Simulation summary

bare Mo(110), reaction MoO2Br2 → MoO2Br* + Br* at a full inhibitor layer of acetic acid (bound by AcOH → C2H3O* + O* + ½ H2; 3.9 per nm²), 1.54 nm² cell; r²SCAN+rVV10 (remark: not checked against measurements; an unconfirmed saddle); ETS relative to the separated reactants: -2.08 eV; activation barrier from the adsorbed state: 0.08 eV
gas-phase reaction cyclo[CH2CHCHCH2CHCHCHCH] → cyclo[CH2CHCHCHCHCHCHCH] + H; PBE0-D3(BJ); reaction enthalpy at 298 K: 287.5 kJ/mol; reaction entropy at 298 K and 1 bar: 118 J/(mol K)
amorphous In-Ga oxide (In:Ga = 1:5), O atom (bonded to 3 Ga; 3.24 Å from the defect) at an O vacancy (charge +2; the missing O was bonded to 3 Ga; nearest metals Ga at 2.0 Å, Ga at 2.1 Å, Ga at 2.5 Å, In at 3.0 Å and Ga at 3.3 Å); LAK on r²SCAN geometries (remark: such values missed their lab check; a learned potential made the glass); ¹⁷O quadrupole coupling constant (C_Q): 5.85 MHz
baddeleyite-type hafnium oxide, arsenic on the oxygen site, 4-fold Hf-coordinated O site, mean distance 2.20 Å, total magnetic moment 0 μB for q = +3 and 1 μB for q = +2, metastable configuration for q = +2; HISS (remark: it has rearranged away from the named sites; one charge is never the lowest (negative U); such barriers missed their lab check, and real ones can be far lower); Marcus activation energy for electron capture by the defect in charge state +3: 0.01 eV
the aqueous conversion of [Fe(C2H8N2)2(H2O)2]³⁺ (octahedral, doublet, ligand bound by 4 amine N) to [Fe(C2H9N2)2(OH)2(H2O)2]³⁺ (octahedral, sextet, ligand bound by 2 amine N, protonated at amine N ×2), balanced by liquid water; ligand, in any protonation state: ethylenediamine; PBE0-D3(BJ)/SMD//B3LYP-D4 with no outer waters (remark: not checked against measurements); ΔG° at 25 °C: -40.2 kJ/mol
bare Mo(110) versus bare amorphous HfO2, initial uptake of MoOCl4 with no inhibitor, P_prec = 10 Pa; transition-state theory on rev-vdW-DF2//r²SCAN+rVV10 (no better than guessing on published processes) (remark: this method missed its lab check on sticking probabilities; first steps on ideal surfaces, not a film's selectivity; one patch of a glass that a learned potential made; this approach missed its lab check on selectivity; uptake on Mo(110) may be too high; uptake on bare HfO2 may be too high); log10 of the uptake rate on Mo(110) over that on bare HfO2 (250 °C): 0.0; log10 of the uptake rate on Mo(110) over that on bare HfO2 (400 °C): 0.0; log10 of the uptake rate on Mo(110) over that on bare HfO2 (550 °C): 0.2
In-Ga-Zn oxide (amorphous, 1:1:2 metal atomic ratio), In atom (bonded to 5 O; to 6 O without the defect; 2.31 Å from the defect) at an O vacancy (charge 0; the missing O was bonded to 1 In and 2 Ga; nearest metals Ga at 1.5 Å, Ga at 1.6 Å, In at 2.3 Å, Zn at 3.1 Å and Ga at 3.4 Å); DFT (r2SCAN) (remark: such values missed their lab check, which had only other elements; a learned potential made the glass); quadrupole coupling constant C_Q of ¹¹⁵In: -290 MHz; asymmetry ηQ of the quadrupole coupling tensor: 0.73
O vacancy near the SiO₂/4H-SiC(11-20) interface, interface 2, depth 4.7 Å into a-SiO₂, 2 silicon neighbors; HISS (remark: one site in one model; a metastable level in HSE06; the same calculation in HSE06 missed its lab check); ε(+1/0) − E_VBM, 4H-SiC: 0.50 eV
tetragonal CdPd₅P (space group P4/mmm, #123), at the r2SCAN equilibrium geometry; DFT (r2SCAN); ρ₀λ product along a (constant mean free path approximation): 17.6 ×10⁻¹⁶ Ω m²; (ρ₀λ)_c, constant mean free path: 13.1 ×10⁻¹⁶ Ω m²; ρλ product (constant mean free path, from the direction-averaged conductivity): 15.8 ×10⁻¹⁶ Ω m²
beta-silicon carbide, tantalum at an interstitial site, net charge +3 per defect, number density 1 x 10^20/cm^3, scattering by free charge carriers excluded; HSE06 (partly with r²SCAN force constants) + T-matrix and Boltzmann transport (remark: the same calculation in r2SCAN missed its lab check on dopants that give free carriers; the defect's scattering is probably a little low; from a small supercell, whose images affect the defect strongly; rough, as a distortion around the defect is nearly unstable); average phonon-defect scattering rate at 2 THz due to force-constant changes only: 2.2 ns⁻¹; average phonon-defect scattering rate at 3 THz due to force-constant changes only: 43 ns⁻¹; average phonon-defect scattering rate at 4 THz due to force-constant changes only: 240 ns⁻¹; average phonon-defect scattering rate at 6 THz due to force-constant changes only: 47 ns⁻¹; average phonon-defect scattering rate at 8 THz due to force-constant changes only: 180 ns⁻¹; average phonon-defect scattering rate at 12 THz due to force-constant changes only: 180 ns⁻¹
the reaction CH2CH* → CH2C* + H* on Si-terminated NbSi2(10-12); optB88-vdW//rev-vdW-DF2 (remark: not checked against measurements); ΔE_rxn (species adsorbed separately): -0.12 eV
monoclinic Al₃YN₄ (space group Cm, #8), tantalum on the aluminum site, alloy with ordered site occupancy, 2a crystallographic site with 4 adjacent nitrogen atoms, 1.95 Å away on average; hybrid DFT (HSE06); PL band width W(300 K) for hole capture by the +1 state: 0.63 eV
ferroelectric orthorhombic zirconia, boron on the zirconium site; r²SCAN with HSE06 band edges (remark: this method missed its lab check); lowest stable charge state: -1 e
production of OH⁻ plus WCl₄ by dissociative attachment of a free electron to vapor-phase WCl₄(OH); ωB97M-V//ωB97X-D3(BJ) (remark: not checked against measurements); thermochemical reaction threshold ΔE(0 K): 1.75 eV
the reaction Rh(EtCp)(chd)(g) + 26 HCOOH(g) → Rh(s) + 39 CO(g) + 43/2 H2(g) + 13 H2O(g), chd: 1,3-cyclohexadiene; ωB97M(2) with measured sublimation enthalpies (remark: the same calculation in ωB97M-V missed its lab check); reaction enthalpy at 298 K: 23.88 eV
a-SiO₂ terminated by OH at an areal density of 4.1 nm⁻², loss peak (mostly the O-H stretch of OH bonded to Si; the lower in wavenumber of 2 such) in the infrared difference spectrum (after less before, reacting groups only, field normal to the surface, 20 cm-1 line width) of the step O-H* + Si(nPr)Cl3 → O-Si(nPr)Cl2* + HCl, A_cell = 1.5 nm²; r²SCAN+rVV10 (remark: such values missed their lab check in r2SCAN+rVV10; one small patch, and a learned potential made the glass; the product may have lower forms); harmonic frequency: 3832 cm^-1
interstitial O near the interface of amorphous SiO2 on amorphous InGaZnO4, 1.1 Å into the amorphous InGaZnO4 from interface 2, bonded to 3 In at charge +2, bonded to 1 Ga + 2 Zn at charge -2; TASK (remark: one site in one model; the glass itself may hold the carrier; the defect moves or rebonds away from this site; the same calculation in HSE06 missed its lab check); Fermi level above the amorphous InGaZnO₄ VBM at which charge states +1 and 0 have equal formation energy: 0.29 eV
Os on Pt's site in free-standing monolayer 1T-PtSe2; rev-vdW-DF2 (remark: such values missed their lab check); (0/+) level relative to the valence band maximum: 0.02 eV; (0/+) level's depth below the conduction band minimum: 1.28 eV; charge-state transition energy E(+1/0) on the absolute vacuum scale: -5.84 eV; (-/0) level relative to the valence band maximum: 0.95 eV; (-/0) level's depth below the conduction band minimum: 0.36 eV; charge-state transition energy E(0/-1) on the absolute vacuum scale: -4.91 eV
amorphous In-Ga-Zn oxide (In:Ga:Zn = 3:1:2), In atom (bonded to 5 O at 2.08 to 2.16 Å), defect-free, quenched sample 7; DFT (r2SCAN) (remark: such values missed their lab check, which had only other elements; a learned potential made the glass); quadrupole coupling constant C_Q of ¹¹⁵In: 205 MHz; asymmetry ηQ of the quadrupole coupling tensor: 0.39
polar o-phase HfO₂ with Si replacing 6.25% of the cations plane by plane, in adjacent cation planes normal to its b axis, supercell of Hf₃₀Si₂O₆₄, σij = 0 for all components; hybrid DFT (HSE06) (remark: the polar phase is strongly distorted; linear only in small fields); mean static k value at fixed strain: 25.7; εaa(0) at fixed strain, a being the long axis: 18.3; static dielectric constant along b at fixed strain: 27.6; static relative permittivity εr along the polar c-axis at constant strain: 31.0
reaction Ru(CH₂CHCH₂)₂* + H* → Ru(CH₂CHCH₂)* + CH₃CHCH₂* on the Ru(0001) surface; harmonic transition-state theory on rev-vdW-DF2 (remark: this method missed its lab check on barriers; the barrier may be far too high, as the path may not begin at the reactant's lowest pose); lg(kf/s⁻¹) at 200 °C, site-normalised, unit coverages: -3.8; lg(kf/s⁻¹) at 300 °C, site-normalised, unit coverages: -0.7; lg(kf/s⁻¹) at 400 °C, site-normalised, unit coverages: 1.5; log₁₀(k_−1/s⁻¹), reverse step, per site with θ = 1 for each reacting adsorbate, T = 300 °C: 1.6
reaction H₂* + Cl* → HCl* + H* on Al-terminated RuAl(100); r²SCAN+rVV10//rev-vdW-DF2 (remark: not checked against measurements); ΔE_rxn (species adsorbed separately): 1.58 eV
oxidation of the Ge–Si bond in Ge(OSiH₃)₂(SiH₃)-SiH₃ (a cluster model of native-oxide-covered SiGe) by aqueous peracetic acid, with 3 extra explicit solvent waters and 1 molar etchant, an alternative (concerted oxidation) to the lowest-lying pathway found; PBE0-D3(BJ)/SMD//B3LYP-D4 (remark: this method missed its lab check; ωB97M-V's barriers for Ge and SiGe are far above those from measured etch rates); ΔG‡ at 25 °C (maximum rise in G from the reactants or any prior minimum): 78.7 kJ/mol
gas-phase reaction Ir(hfac)(chd) + H2 → IrH(chd) + Hhfac, chd: 1,3-cyclohexadiene, hfac: hexafluoroacetylacetonato; PBE0-D3(BJ); absolute value of the TS imaginary frequency: 971 cm^-1; d‡(H···H), breaking bond: 1.055 Å; Ir-O distance of the breaking bond at the TS: 3.039 Å; length of the incipient O-H bond at the first-order saddle point: 1.277 Å; length of the incipient Ir-H bond at the first-order saddle point: 1.667 Å